Simulation summary

Compound; Symmetry; Case; Functional; Remark; Result
otherwise H-covered Si(001)-2×1; -; band of the twist of SiH2 bonded to Cl and Ge (one mode per cell) at the reacting site after the step SiH2Cl2(g) → SiH2Cl* + Cl* (at neighbouring atoms of two dimers in one row (bare Ge and bare Ge)), 2.4 nm² cell; r2SCAN+rVV10; the product may have lower forms; "harmonic wavenumber 705 cm-1; harmonic wavenumber with D in place of H 505 cm-1"
β-silicon nitride; -; Al_Si–C_Si complex, charge -1, Cs symmetry, local vibrational mode: the 2nd highest of 2, in a phonon gap; PBEsol at r2SCAN's lattice; its lab check passed, but had no case like this; harmonic wavenumber 772 cm-1
molybdenite (molybdenum disulfide); P6₃/mmc; O_S–W_Mo complex, 2H polytype, at the measured lattice, charge 0, Cs symmetry, local vibrational mode: the 3rd highest of 3; r²SCAN; may lie within the host's longitudinal optical band; harmonic wavenumber 483 cm-1
a-SiO₂ terminated by OH at an areal density of 4.1 nm⁻²; -; band of the O-H stretch of OH bonded to Si (2 modes per cell) at the reacting site before the step O-H* + HfCl4 → O-HfCl3* + HCl, simulation cell of 1.5 nm²; rev-vdW-DF2; "such values missed their lab check in r2SCAN+rVV10; one small patch, and a learned potential made the glass"; harmonic wavenumber (intensity-weighted mean) 3717 cm-1
bixbyite indium oxide; Ia3̄; Nᵢ center, charge +2, C1 symmetry, local vibrational mode: the 2nd highest of 3, an asymmetric O-N-O stretch; RPBE at r2SCAN's lattice; its lab check passed, but had no case like this; harmonic wavenumber 954 cm-1
m-zirconia; -; C_O–Si_Zr complex, charge +2, at a 3-fold site of O, C1 symmetry, local vibrational mode: the highest of 2; PBEsol at r2SCAN's lattice; its lab check passed, but had no case like this; harmonic wavenumber 1020 cm-1
gaseous AsH2Cl⁻; -; doublet, anion of: chloroarsine; ωB97X-D3(BJ); -; "harmonic wavenumber (mode 1 of 6 in ascending order) 145 cm-1; harmonic wavenumber (mode 2 of 6 in ascending order) 297 cm-1; harmonic wavenumber (mode 3 of 6 in ascending order) 360 cm-1; harmonic wavenumber (mode 4 of 6 in ascending order) 1008 cm-1; harmonic wavenumber (mode 5 of 6 in ascending order) 2227 cm-1; harmonic wavenumber (mode 6 of 6 in ascending order) 2235 cm-1"
hydroxylated monoclinic HfO2(-111), with 2.3 terminal OH and 2.3 bridging OH per nm²; -; band of the O-H stretch of hydrogen-bonded OH bonded to two Hf (2 modes per cell) at the reacting site before the step O-H* + MoO2Cl2 → O-MoO2Cl* + HCl, 1.3 nm² cell; r2SCAN+rVV10; such values missed their lab check in r2SCAN+rVV10; "harmonic wavenumber (intensity-weighted mean) 3110 cm-1; harmonic wavenumber with D in place of H 2269 cm-1"